Computed values

PBEsol+DMFT run on Co4 Ir1 (C2/m), uniaxial [100] strain of -2.4%, laterally clamped finished: largest screened d-shell local moment in the paramagnetic phase = 0.569 Bohr magnetons, largest equal-time local magnetic moment of any d shell = 1.568 Bohr magnetons, effective mass enhancement = 1.812
PBEsol+DMFT run on Al1 C1 N2 Ti2 (I4mm), at 8 gigapascals finished: largest screened d-shell local moment in the paramagnetic phase = 0.061 Bohr magnetons, largest equal-time local magnetic moment of any d shell = 1.461 Bohr magnetons, effective mass enhancement = 1.121
PBEsol+DMFT run on Fe1 P1 Se1 (Immm) finished: largest screened d-shell local moment in the paramagnetic phase = 0.514 Bohr magnetons, largest equal-time local magnetic moment of any d shell = 1.824 Bohr magnetons, effective mass enhancement = 1.462
PBEsol+DMFT run on CoZrF6 (I4/m) finished: largest screened d-shell local moment in the paramagnetic phase = 2.939 Bohr magnetons, largest equal-time local magnetic moment of any d shell = 2.950 Bohr magnetons
PBEsol+DMFT run on Cu1 Mn2 Pb1 (F4̄3m) finished: largest screened d-shell local moment in the paramagnetic phase = 3.513 Bohr magnetons, largest equal-time local magnetic moment of any d shell = 3.652 Bohr magnetons
PBEsol+DMFT run on Al5 Mn2 Mo1 (I4/mmm), uniaxial [100] strain of -4.5%, laterally clamped finished: largest screened d-shell local moment in the paramagnetic phase = 2.113 Bohr magnetons, largest equal-time local magnetic moment of any d shell = 2.672 Bohr magnetons
PBEsol+DMFT run on F6 N1 O2 Pd1 (Cmmm) finished: largest screened d-shell local moment in the paramagnetic phase = 0.736 Bohr magnetons, largest equal-time local magnetic moment of any d shell = 1.387 Bohr magnetons
PBEsol+DMFT run on Al3 Co1 Hf1 Ni2 Zr2 (Amm2) finished: largest screened d-shell local moment in the paramagnetic phase = 0.136 Bohr magnetons, largest equal-time local magnetic moment of any d shell = 1.358 Bohr magnetons, effective mass enhancement = 1.124